Calculated properties

## tungsten (Im-3m, cubic), random substitution of tungsten by tantalum, concentration of 12.0 per 100 host sites
DFT-PBEsol results
atomic RMSD from ideal lattice sites: 0.02 angstrom
maximum principal strain of any cell against the equal-volume ideal crystal, uncertainty up to 2 percentage points: 0.1 %

## Co (P63/mmc), randomly placed interstitial B atoms, 12.0 per 100 lattice sites, begun with parallel moments
DFT-PBEsol results
remark: from only two cells; many defects may have changed form on relaxing; a cell changed shape, which a film might not allow
atomic RMSD from ideal lattice sites: 0.34 angstrom
maximum principal strain of any cell against the equal-volume ideal crystal, uncertainty up to 2 percentage points: 4.5 %
average number of cobalt atoms coordinating an interstitial: 7.3

## TiSi (Pnma), randomly placed Ti atoms on Si sites, 3.1 per 100 lattice sites, or 6% of the Si sites, begun with parallel moments
DFT-PBEsol results
remark: relaxed without spin
atomic RMSD from ideal lattice sites: 0.10 angstrom
maximum principal strain of any cell against the equal-volume ideal crystal, uncertainty up to 2 percentage points: 1.3 %